Relaxed structures from a DFT study of Si3H8 adsorbed on Co/Si-terminated CoSi(100) precovered with 3.4 CO per nm²

They can include metastable forms and reference structures, such as a clean host or a free molecule. Learned potentials proposed many of the starting structures, and made any amorphous part.

A slab (C4Co48H8O4Si51), relaxed in rev-vdW-DF2 with the first 48 atoms held:
115
Lattice="12.4992 0 0 -3.1248 9.3744 0 0 0 27.5" pbc="T T F"
Co 0 2.219 6
Co 6.25 2.219 6
Co 3.125 5.344 6
Co 9.374 5.344 6
Co 0 8.469 6
Co 6.25 8.469 6
Si 0.983 0 6.055
Si 7.232 0 6.055
Si 4.107 3.125 6.055
Si 10.357 3.125 6.055
Si 0.983 6.25 6.055
Si 7.232 6.25 6.055
Si 4.687 0.58 6.874
Si 10.937 0.58 6.874
Co 2.468 1.562 6.929
Co 8.718 1.562 6.929
Si 1.562 3.704 6.874
Si 7.812 3.704 6.874
Co -0.657 4.687 6.929
Co 5.593 4.687 6.929
Si -1.562 6.829 6.874
Si 4.687 6.829 6.874
Co 2.468 7.812 6.929
Co 8.718 7.812 6.929
Co 4.687 2.468 8.21
Co 10.937 2.468 8.21
Co 1.562 5.593 8.21
Co 7.812 5.593 8.21
Co -1.562 8.718 8.21
Co 4.687 8.718 8.21
Si 0.58 1.562 8.264
Si 6.829 1.562 8.264
Si 3.704 4.687 8.264
Si 9.954 4.687 8.264
Si 0.58 7.812 8.264
Si 6.829 7.812 8.264
Co 5.344 0 9.138
Co 11.594 0 9.138
Si 3.125 0.983 9.084
Si 9.374 0.983 9.084
Co 2.219 3.125 9.138
Co 8.469 3.125 9.138
Si 0 4.107 9.084
Si 6.25 4.107 9.084
Co -0.906 6.25 9.138
Co 5.344 6.25 9.138
Si 3.125 7.232 9.084
Si 9.374 7.232 9.084
Co 0.011 2.221 10.423
Co 6.264 2.22 10.422
Co 3.136 5.344 10.417
Co 9.386 5.345 10.423
Co 0.013 8.468 10.418
Co 6.262 8.473 10.421
Si 0.986 0.006 10.486
Si 7.239 0.007 10.489
Si 4.11 3.132 10.488
Si 10.365 3.133 10.504
Si 0.985 6.249 10.489
Si 7.236 6.254 10.49
Si 4.7 0.567 11.289
Si 10.956 0.575 11.297
Co 2.463 1.562 11.341
Co 8.723 1.57 11.347
Si 1.573 3.685 11.307
Si 7.828 3.69 11.294
Co 5.581 4.695 11.341
Si -1.551 6.812 11.29
Si 4.697 6.817 11.291
Co 2.464 7.818 11.342
Co 8.708 7.818 11.339
Co -0.664 4.684 11.365
Co 4.726 2.437 12.598
Co 10.987 2.448 12.635
Co 1.598 5.564 12.595
Co 7.843 5.554 12.601
Co -1.527 8.692 12.59
Co 4.724 8.688 12.602
Si 0.597 7.755 12.846
Si 0.596 1.48 12.877
Si 6.839 1.483 12.854
Si 3.713 4.617 12.875
Si 9.961 4.619 12.905
Si 6.84 7.732 12.859
Si 3.197 0.869 13.426
Si 9.452 0.87 13.421
Si 6.308 4.006 13.419
Si 3.19 7.121 13.43
Si 9.44 7.119 13.418
Si 0.072 4.032 13.493
Co -0.918 6.189 13.541
Co 2.252 2.969 13.556
Co 8.458 2.964 13.582
Co 5.354 6.116 13.567
Co 2.234 9.236 13.568
Co 8.471 9.214 13.578
H 2.878 3.062 14.946
H -0.937 6.872 14.905
C 5.45 0 15.313
C 8.36 2.873 15.327
C 5.467 6.259 15.311
C 8.477 9.144 15.329
Si 1.228 3.213 15.589
Si -0.225 5.367 15.57
H 0.471 2.009 16.038
H 1.021 6.062 16.039
O 5.505 0.109 16.463
O 8.235 2.763 16.473
O 5.55 6.369 16.459
O 8.449 9.048 16.482
H 1.893 3.79 16.804
H 9.37 5.451 16.804
Si 10.723 5.094 17.324
H 10.724 3.704 17.862
H -1.387 6.054 18.399

A slab (C4Co48H8O4Si51), relaxed in rev-vdW-DF2 with the first 48 atoms held:
115
Lattice="12.4992 0 0 -3.1248 9.3744 0 0 0 27.5" pbc="T T F"
Co 0 2.219 6
Co 6.25 2.219 6
Co 3.125 5.344 6
Co 9.374 5.344 6
Co 0 8.469 6
Co 6.25 8.469 6
Si 0.983 0 6.055
Si 7.232 0 6.055
Si 4.107 3.125 6.055
Si 10.357 3.125 6.055
Si 0.983 6.25 6.055
Si 7.232 6.25 6.055
Si 4.687 0.58 6.874
Si 10.937 0.58 6.874
Co 2.468 1.562 6.929
Co 8.718 1.562 6.929
Si 1.562 3.704 6.874
Si 7.812 3.704 6.874
Co -0.657 4.687 6.929
Co 5.593 4.687 6.929
Si -1.562 6.829 6.874
Si 4.687 6.829 6.874
Co 2.468 7.812 6.929
Co 8.718 7.812 6.929
Co 4.687 2.468 8.21
Co 10.937 2.468 8.21
Co 1.562 5.593 8.21
Co 7.812 5.593 8.21
Co -1.562 8.718 8.21
Co 4.687 8.718 8.21
Si 0.58 1.562 8.264
Si 6.829 1.562 8.264
Si 3.704 4.687 8.264
Si 9.954 4.687 8.264
Si 0.58 7.812 8.264
Si 6.829 7.812 8.264
Co 5.344 0 9.138
Co 11.594 0 9.138
Si 3.125 0.983 9.084
Si 9.374 0.983 9.084
Co 2.219 3.125 9.138
Co 8.469 3.125 9.138
Si 0 4.107 9.084
Si 6.25 4.107 9.084
Co -0.906 6.25 9.138
Co 5.344 6.25 9.138
Si 3.125 7.232 9.084
Si 9.374 7.232 9.084
Co 0.012 2.225 10.423
Co 6.266 2.219 10.423
Co 3.133 5.343 10.422
Co 9.387 5.345 10.421
Co 0.015 8.469 10.417
Co 6.26 8.473 10.42
Si 0.986 0.008 10.479
Si 7.239 0.005 10.495
Si 4.111 3.131 10.49
Si 10.364 3.137 10.499
Si 0.984 6.242 10.502
Si 7.234 6.255 10.491
Si 4.711 0.559 11.291
Si 10.949 0.577 11.293
Co 2.467 1.559 11.333
Si 1.579 3.687 11.298
Si 7.829 3.691 11.293
Co 5.581 4.691 11.344
Si -1.558 6.817 11.284
Si 4.699 6.814 11.293
Co 8.701 7.826 11.336
Co 8.717 1.571 11.353
Co -0.662 4.689 11.37
Co 2.465 7.807 11.352
Co 4.733 2.43 12.594
Co 10.978 2.449 12.616
Co 1.588 5.538 12.629
Co 7.846 5.556 12.598
Co -1.528 8.698 12.578
Co 4.728 8.68 12.607
Si 0.597 7.748 12.83
Si 0.592 1.496 12.861
Si 6.847 1.474 12.885
Si 3.718 4.609 12.898
Si 9.971 4.628 12.896
Si 6.845 7.74 12.871
Si 3.21 0.851 13.406
Si 9.45 0.874 13.434
Si 6.316 3.998 13.422
Si 3.194 7.118 13.442
Si 9.421 7.139 13.417
Si 0.066 3.992 13.51
Co -0.938 6.213 13.536
Co 2.263 2.943 13.551
Co 8.478 2.98 13.581
Co 5.366 6.111 13.567
Co 2.223 9.232 13.578
Co 8.486 9.245 13.57
H 5.752 0.605 14.825
H -1.023 6.968 14.847
C 11.776 0.037 15.307
C 2.356 2.847 15.294
C 8.536 3.093 15.328
H -0.077 3.848 15.311
C 5.513 6.294 15.304
Si -0.403 5.412 15.576
Si 1.898 8.608 15.811
H 2.745 5.503 16.033
O 11.907 0.169 16.448
O 2.411 2.743 16.445
O 5.631 6.441 16.444
H 0.678 9.293 16.362
O 8.567 3.174 16.481
H -1.52 5.182 16.547
Si 1.577 6.331 16.461
H 3.02 8.946 16.756
H 1.515 6.318 17.959

A slab (C4Co48H8O4Si51), relaxed in rev-vdW-DF2 with the first 48 atoms held:
115
Lattice="12.4992 0 0 -3.1248 9.3744 0 0 0 27.5" pbc="T T F"
Co 0 2.219 6
Co 6.25 2.219 6
Co 3.125 5.344 6
Co 9.374 5.344 6
Co 0 8.469 6
Co 6.25 8.469 6
Si 0.983 0 6.055
Si 7.232 0 6.055
Si 4.107 3.125 6.055
Si 10.357 3.125 6.055
Si 0.983 6.25 6.055
Si 7.232 6.25 6.055
Si 4.687 0.58 6.874
Si 10.937 0.58 6.874
Co 2.468 1.562 6.929
Co 8.718 1.562 6.929
Si 1.562 3.704 6.874
Si 7.812 3.704 6.874
Co -0.657 4.687 6.929
Co 5.593 4.687 6.929
Si -1.562 6.829 6.874
Si 4.687 6.829 6.874
Co 2.468 7.812 6.929
Co 8.718 7.812 6.929
Co 4.687 2.468 8.21
Co 10.937 2.468 8.21
Co 1.562 5.593 8.21
Co 7.812 5.593 8.21
Co -1.562 8.718 8.21
Co 4.687 8.718 8.21
Si 0.58 1.562 8.264
Si 6.829 1.562 8.264
Si 3.704 4.687 8.264
Si 9.954 4.687 8.264
Si 0.58 7.812 8.264
Si 6.829 7.812 8.264
Co 5.344 0 9.138
Co 11.594 0 9.138
Si 3.125 0.983 9.084
Si 9.374 0.983 9.084
Co 2.219 3.125 9.138
Co 8.469 3.125 9.138
Si 0 4.107 9.084
Si 6.25 4.107 9.084
Co -0.906 6.25 9.138
Co 5.344 6.25 9.138
Si 3.125 7.232 9.084
Si 9.374 7.232 9.084
Co 0.013 2.22 10.422
Co 6.26 2.221 10.418
Co 3.139 5.344 10.42
Co 9.387 5.346 10.421
Co 0.01 8.47 10.424
Co 6.264 8.47 10.418
Si 0.989 0.006 10.499
Si 7.235 0.004 10.491
Si 4.111 3.127 10.494
Si 10.361 3.129 10.487
Si 0.987 6.258 10.488
Si 7.237 6.257 10.493
Si 4.694 0.564 11.299
Si 10.951 0.565 11.293
Co 8.708 1.568 11.341
Si 1.579 3.692 11.288
Si 7.824 3.693 11.29
Co -0.662 4.689 11.34
Co 5.588 4.693 11.347
Si -1.546 6.816 11.299
Si 4.7 6.816 11.291
Co 2.462 7.816 11.345
Co 2.463 1.565 11.361
Co 8.714 7.818 11.351
Co 4.725 2.434 12.603
Co 10.97 2.432 12.596
Co 1.599 5.571 12.59
Co 7.851 5.56 12.605
Co -1.524 8.688 12.616
Co 4.737 8.682 12.598
Si 0.594 1.492 12.877
Si 6.848 1.489 12.869
Si 3.721 4.626 12.863
Si 9.964 4.609 12.859
Si 0.587 7.744 12.88
Si 6.847 7.734 12.878
Si 9.439 0.875 13.423
Si 0.079 3.983 13.413
Si 6.317 3.999 13.43
Si 3.189 7.145 13.438
Si 9.447 7.127 13.437
Si 3.182 0.902 13.481
Co 2.233 9.265 13.547
Co 2.218 3.043 13.552
Co 8.482 2.985 13.569
Co -0.893 6.075 13.576
Co 5.352 6.113 13.575
Co 8.477 9.238 13.576
H 5.766 0.654 14.774
H 2.289 3.832 14.83
C 11.632 0.006 15.323
C 8.594 3.136 15.313
C -0.869 5.908 15.321
C 5.457 6.25 15.321
Si 2.645 2.236 15.695
Si 2.045 8.509 15.732
H 2.035 6.995 15.868
H -1.163 8.474 16.036
H 3.823 2.903 16.346
O 11.636 0.119 16.473
O 8.671 3.252 16.46
O -0.875 5.729 16.465
O 5.531 6.359 16.469
Si -0.032 9.346 16.46
H 1.426 2.378 16.561
H 3.123 8.925 16.689
H 3.003 0.172 17.945

A slab (C4Co48H8O4Si51), relaxed in rev-vdW-DF2 with the first 48 atoms held:
115
Lattice="12.4992 0 0 -3.1248 9.3744 0 0 0 27.5" pbc="T T F"
Co 0 2.219 6
Co 6.25 2.219 6
Co 3.125 5.344 6
Co 9.374 5.344 6
Co 0 8.469 6
Co 6.25 8.469 6
Si 0.983 0 6.055
Si 7.232 0 6.055
Si 4.107 3.125 6.055
Si 10.357 3.125 6.055
Si 0.983 6.25 6.055
Si 7.232 6.25 6.055
Si 4.687 0.58 6.874
Si 10.937 0.58 6.874
Co 2.468 1.562 6.929
Co 8.718 1.562 6.929
Si 1.562 3.704 6.874
Si 7.812 3.704 6.874
Co -0.657 4.687 6.929
Co 5.593 4.687 6.929
Si -1.562 6.829 6.874
Si 4.687 6.829 6.874
Co 2.468 7.812 6.929
Co 8.718 7.812 6.929
Co 4.687 2.468 8.21
Co 10.937 2.468 8.21
Co 1.562 5.593 8.21
Co 7.812 5.593 8.21
Co -1.562 8.718 8.21
Co 4.687 8.718 8.21
Si 0.58 1.562 8.264
Si 6.829 1.562 8.264
Si 3.704 4.687 8.264
Si 9.954 4.687 8.264
Si 0.58 7.812 8.264
Si 6.829 7.812 8.264
Co 5.344 0 9.138
Co 11.594 0 9.138
Si 3.125 0.983 9.084
Si 9.374 0.983 9.084
Co 2.219 3.125 9.138
Co 8.469 3.125 9.138
Si 0 4.107 9.084
Si 6.25 4.107 9.084
Co -0.906 6.25 9.138
Co 5.344 6.25 9.138
Si 3.125 7.232 9.084
Si 9.374 7.232 9.084
Co 0.024 2.215 10.422
Co 6.263 2.222 10.411
Co 3.137 5.345 10.415
Co 9.385 5.345 10.417
Co -0.01 8.47 10.44
Co 6.258 8.475 10.416
Si 7.235 0.012 10.483
Si 4.112 3.129 10.487
Si 10.369 3.126 10.478
Si 0.981 6.254 10.491
Si 7.235 6.262 10.479
Si -2.139 9.373 10.529
Si 4.692 0.564 11.303
Si 10.951 0.565 11.291
Co 8.713 1.574 11.331
Si 1.584 3.687 11.291
Si 7.819 3.69 11.294
Co -0.658 4.679 11.346
Co 5.584 4.699 11.338
Si -1.562 6.819 11.307
Si 4.7 6.822 11.285
Co 2.471 7.819 11.327
Co 8.71 7.817 11.336
Co 2.479 1.54 11.416
Co 10.979 2.442 12.587
Co 4.767 2.465 12.59
Co 1.598 5.568 12.589
Co 7.829 5.571 12.584
Co 4.725 8.696 12.591
Co -1.519 8.638 12.741
Si 0.584 1.523 12.843
Si 9.934 4.625 12.801
Si 6.835 7.747 12.847
Si 6.868 1.506 12.86
Si 3.728 4.647 12.859
Si 0.633 7.713 12.856
Si 9.438 0.89 13.411
Si 6.328 4.023 13.433
Si 3.195 7.126 13.421
Si 9.399 7.111 13.434
Co 2.244 3.06 13.521
Si 0.072 4.008 13.472
Co -0.959 6.123 13.523
Co 2.267 9.242 13.54
Si 3.295 1.014 13.559
Co 8.501 2.995 13.573
Co 5.359 6.129 13.564
Co 8.444 9.243 13.565
C -0.97 9.227 14.573
H 7.966 2.61 14.937
H 2.859 3.066 14.938
H -0.746 6.545 14.989
C 5.446 6.26 15.312
C 2.329 9.346 15.286
C 8.374 9.259 15.322
Si -1.093 4.883 15.444
Si 1.277 3.519 15.531
Si 9.373 3.635 15.619
O -1.166 8.91 15.697
H 1.791 4.686 16.309
O 5.489 0.064 16.438
H 0.871 2.393 16.424
H 8.48 4.578 16.379
O 5.503 6.362 16.462
O 8.287 9.268 16.473
H 9.742 2.535 16.572
H -0.608 5.29 16.81

A slab (C4Co48H8O4Si51), relaxed in rev-vdW-DF2 with the first 48 atoms held:
115
Lattice="12.4992 0 0 -3.1248 9.3744 0 0 0 27.5" pbc="T T F"
Co 0 2.219 6
Co 6.25 2.219 6
Co 3.125 5.344 6
Co 9.374 5.344 6
Co 0 8.469 6
Co 6.25 8.469 6
Si 0.983 0 6.055
Si 7.232 0 6.055
Si 4.107 3.125 6.055
Si 10.357 3.125 6.055
Si 0.983 6.25 6.055
Si 7.232 6.25 6.055
Si 4.687 0.58 6.874
Si 10.937 0.58 6.874
Co 2.468 1.562 6.929
Co 8.718 1.562 6.929
Si 1.562 3.704 6.874
Si 7.812 3.704 6.874
Co -0.657 4.687 6.929
Co 5.593 4.687 6.929
Si -1.562 6.829 6.874
Si 4.687 6.829 6.874
Co 2.468 7.812 6.929
Co 8.718 7.812 6.929
Co 4.687 2.468 8.21
Co 10.937 2.468 8.21
Co 1.562 5.593 8.21
Co 7.812 5.593 8.21
Co -1.562 8.718 8.21
Co 4.687 8.718 8.21
Si 0.58 1.562 8.264
Si 6.829 1.562 8.264
Si 3.704 4.687 8.264
Si 9.954 4.687 8.264
Si 0.58 7.812 8.264
Si 6.829 7.812 8.264
Co 5.344 0 9.138
Co 11.594 0 9.138
Si 3.125 0.983 9.084
Si 9.374 0.983 9.084
Co 2.219 3.125 9.138
Co 8.469 3.125 9.138
Si 0 4.107 9.084
Si 6.25 4.107 9.084
Co -0.906 6.25 9.138
Co 5.344 6.25 9.138
Si 3.125 7.232 9.084
Si 9.374 7.232 9.084
Co 0.015 2.228 10.432
Co 6.261 2.231 10.431
Co 3.135 5.348 10.424
Co 9.387 5.346 10.422
Co 0.012 8.46 10.412
Co 6.261 8.46 10.412
Si 0.985 0 10.487
Si 7.232 0.001 10.482
Si 4.11 3.134 10.498
Si 10.363 3.128 10.494
Si 0.986 6.254 10.504
Si 7.235 6.253 10.497
Si 4.69 0.569 11.3
Si 10.944 0.569 11.302
Co 2.48 1.526 11.299
Co 8.732 1.53 11.29
Si 1.581 3.686 11.304
Si 7.825 3.69 11.3
Si -1.54 6.817 11.294
Si 4.699 6.819 11.296
Co 2.461 7.822 11.344
Co 8.714 7.822 11.336
Co -0.652 4.686 11.358
Co 5.592 4.695 11.366
Co 10.97 2.449 12.612
Co 4.716 2.455 12.608
Co 1.614 5.591 12.623
Co 7.864 5.594 12.615
Co -1.508 8.694 12.598
Co 4.739 8.703 12.588
Si 6.855 1.524 12.829
Si 0.606 1.503 12.868
Si 3.733 4.632 12.888
Si 9.977 4.622 12.853
Si 0.603 7.761 12.912
Si 6.846 7.77 12.865
Si 3.194 0.915 13.443
Si 9.433 0.923 13.435
Co 2.208 3.037 13.417
Co 8.451 3.045 13.414
Si 3.201 7.16 13.445
Si 9.449 7.152 13.421
Si 0.11 4.002 13.464
Si 6.35 4.018 13.475
Co 2.268 9.272 13.543
Co -0.907 6.116 13.56
Co 5.359 6.147 13.561
Co 8.495 9.246 13.56
C 5.651 0.224 15.24
C 11.726 0.015 15.306
C -1.027 6.011 15.302
C 5.468 6.259 15.307
O 5.873 0.494 16.343
O -1.173 5.908 16.445
H 2.277 6.746 16.357
H -0.323 8.92 16.407
O 11.804 0.121 16.454
O 5.553 6.362 16.455
Si 1.802 6.94 17.774
Si 0.113 8.591 17.806
H 1.231 5.629 18.214
H 3.74 0.475 18.432
H -1.077 8.117 18.57
H 4.396 8.628 18.566
Si 3.602 7.516 19.165
H 4.494 6.344 19.403
H 3.054 7.972 20.478

A slab (C4Co48H8O4Si51), relaxed in rev-vdW-DF2 with the first 48 atoms held:
115
Lattice="12.4992 0 0 -3.1248 9.3744 0 0 0 30" pbc="T T F"
Co 0 2.219 6
Co 6.25 2.219 6
Co 3.125 5.344 6
Co 9.374 5.344 6
Co 0 8.469 6
Co 6.25 8.469 6
Si 0.983 0 6.055
Si 7.232 0 6.055
Si 4.107 3.125 6.055
Si 10.357 3.125 6.055
Si 0.983 6.25 6.055
Si 7.232 6.25 6.055
Si 4.687 0.58 6.874
Si 10.937 0.58 6.874
Co 2.468 1.562 6.929
Co 8.718 1.562 6.929
Si 1.562 3.704 6.874
Si 7.812 3.704 6.874
Co -0.657 4.687 6.929
Co 5.593 4.687 6.929
Si -1.562 6.829 6.874
Si 4.687 6.829 6.874
Co 2.468 7.812 6.929
Co 8.718 7.812 6.929
Co 4.687 2.468 8.21
Co 10.937 2.468 8.21
Co 1.562 5.593 8.21
Co 7.812 5.593 8.21
Co -1.562 8.718 8.21
Co 4.687 8.718 8.21
Si 0.58 1.562 8.264
Si 6.829 1.562 8.264
Si 3.704 4.687 8.264
Si 9.954 4.687 8.264
Si 0.58 7.812 8.264
Si 6.829 7.812 8.264
Co 5.344 0 9.139
Co 11.594 0 9.139
Si 3.125 0.983 9.084
Si 9.374 0.983 9.084
Co 2.219 3.125 9.139
Co 8.469 3.125 9.139
Si 0 4.107 9.084
Si 6.25 4.107 9.084
Co -0.906 6.25 9.139
Co 5.344 6.25 9.139
Si 3.125 7.232 9.084
Si 9.374 7.232 9.084
Co 0.013 2.23 10.432
Co 6.263 2.231 10.432
Co 3.138 5.348 10.423
Co 9.388 5.347 10.422
Co 0.012 8.46 10.414
Co 6.26 8.46 10.414
Si 0.982 0.004 10.485
Si 7.231 0.006 10.486
Si 4.111 3.132 10.502
Si 10.36 3.132 10.501
Si 0.987 6.252 10.5
Si 7.236 6.251 10.499
Si 4.695 0.57 11.304
Si 10.943 0.57 11.303
Co 2.479 1.53 11.293
Co 8.729 1.531 11.295
Si 1.577 3.687 11.305
Si 7.827 3.687 11.305
Si -1.545 6.819 11.293
Si 4.704 6.82 11.294
Co 2.466 7.821 11.342
Co 8.715 7.821 11.339
Co -0.655 4.692 11.366
Co 5.594 4.692 11.367
Co 4.719 2.444 12.617
Co 10.967 2.448 12.615
Co 1.62 5.589 12.614
Co 7.871 5.59 12.613
Co -1.515 8.703 12.592
Co 4.734 8.706 12.594
Si 0.601 1.51 12.868
Si 6.852 1.508 12.876
Si 3.739 4.626 12.892
Si 9.989 4.628 12.887
Si 0.6 7.769 12.862
Si 6.848 7.77 12.86
Si 3.182 0.919 13.433
Si 9.431 0.922 13.438
Co 2.202 3.042 13.418
Co 8.453 3.046 13.419
Si 3.214 7.145 13.432
Si 9.458 7.147 13.43
Si 0.103 4.017 13.476
Si 6.353 4.017 13.476
Co -0.88 6.147 13.557
Co 5.373 6.147 13.557
Co 2.247 9.234 13.566
Co 8.494 9.241 13.565
C 11.738 0.029 15.307
C -0.752 6.308 15.301
C 5.547 6.312 15.296
C 2.317 9.372 15.311
O -0.651 6.453 16.442
O 5.702 6.469 16.43
O 5.491 0.095 16.461
O 11.834 0.151 16.452
H 8.859 0.137 17.421
H 8.847 7.196 18.439
Si 8.648 0.331 18.888
H 7.948 1.636 19.086
H 11.606 1.34 19.446
H 4.644 8.61 19.388
Si 8.594 7.558 19.87
Si 10.702 0.292 20.015
H 7.702 6.524 20.476
H 9.901 7.549 20.6
H 10.476 0.618 21.457

A slab (C4Co48H8O4Si51), relaxed in rev-vdW-DF2 with the first 48 atoms held:
115
Lattice="12.4992 0 0 -3.1248 9.3744 0 0 0 30" pbc="T T F"
Co 0 2.219 6
Co 6.25 2.219 6
Co 3.125 5.344 6
Co 9.374 5.344 6
Co 0 8.469 6
Co 6.25 8.469 6
Si 0.983 0 6.055
Si 7.232 0 6.055
Si 4.107 3.125 6.055
Si 10.357 3.125 6.055
Si 0.983 6.25 6.055
Si 7.232 6.25 6.055
Si 4.687 0.58 6.874
Si 10.937 0.58 6.874
Co 2.468 1.562 6.929
Co 8.718 1.562 6.929
Si 1.562 3.704 6.874
Si 7.812 3.704 6.874
Co -0.657 4.687 6.929
Co 5.593 4.687 6.929
Si -1.562 6.829 6.874
Si 4.687 6.829 6.874
Co 2.468 7.812 6.929
Co 8.718 7.812 6.929
Co 4.687 2.468 8.21
Co 10.937 2.468 8.21
Co 1.562 5.593 8.21
Co 7.812 5.593 8.21
Co -1.562 8.718 8.21
Co 4.687 8.718 8.21
Si 0.58 1.562 8.264
Si 6.829 1.562 8.264
Si 3.704 4.687 8.264
Si 9.954 4.687 8.264
Si 0.58 7.812 8.264
Si 6.829 7.812 8.264
Co 5.344 0 9.139
Co 11.594 0 9.139
Si 3.125 0.983 9.084
Si 9.374 0.983 9.084
Co 2.219 3.125 9.139
Co 8.469 3.125 9.139
Si 0 4.107 9.084
Si 6.25 4.107 9.084
Co -0.906 6.25 9.139
Co 5.344 6.25 9.139
Si 3.125 7.232 9.084
Si 9.374 7.232 9.084
Co 0.016 2.223 10.419
Co 6.26 2.208 10.419
Co 3.14 5.337 10.421
Co 9.382 5.351 10.424
Co 0.018 8.478 10.426
Co 6.257 8.473 10.428
Si 0.991 0.012 10.491
Si 4.109 3.12 10.496
Si 10.361 3.134 10.487
Si 0.987 6.257 10.485
Si 7.232 6.252 10.496
Si 4.108 9.372 10.505
Si 4.703 0.561 11.305
Si 10.955 0.571 11.292
Co 8.715 1.569 11.346
Si 1.579 3.693 11.294
Si 7.819 3.694 11.303
Co -0.67 4.697 11.339
Co 5.609 4.658 11.3
Si -1.545 6.821 11.294
Si 4.691 6.812 11.306
Co 2.489 7.778 11.312
Co 8.706 7.82 11.348
Co 2.471 1.565 11.361
Co 10.987 2.446 12.594
Co 4.741 2.474 12.616
Co 1.593 5.573 12.584
Co 7.855 5.576 12.621
Co -1.524 8.692 12.592
Co 4.738 8.722 12.634
Si 0.606 1.493 12.864
Si 6.85 1.524 12.879
Si 9.974 4.618 12.86
Si 3.716 4.654 12.864
Si 0.608 7.758 12.873
Si 6.855 7.754 12.878
Si 9.465 0.893 13.435
Si 0.075 4.016 13.423
Si 6.31 4.057 13.442
Co 5.321 6.175 13.419
Si 9.454 7.137 13.432
Co 2.201 9.302 13.411
Si 3.228 0.894 13.472
Si 3.208 7.165 13.471
Co 2.226 3.014 13.556
Co 8.506 2.989 13.564
Co -0.889 6.12 13.565
Co 8.501 9.248 13.569
C 11.728 0.021 15.313
C 2.342 3.149 15.303
C 8.571 3.132 15.311
C -0.778 6.255 15.313
O 11.813 0.146 16.458
O 8.628 3.25 16.459
O 2.418 3.259 16.451
O -0.703 6.355 16.461
H 1.611 7.689 17.829
H 3.655 8.761 18.536
Si 2.373 8.161 19.031
H 3.904 1.558 19.255
H 3.622 5.289 19.713
Si 4.255 0.424 20.162
Si 2.848 6.343 20.435
H -0.131 9.199 20.69
H 1.576 5.745 20.938
H 5.048 0.954 21.31
H 3.65 6.81 21.605
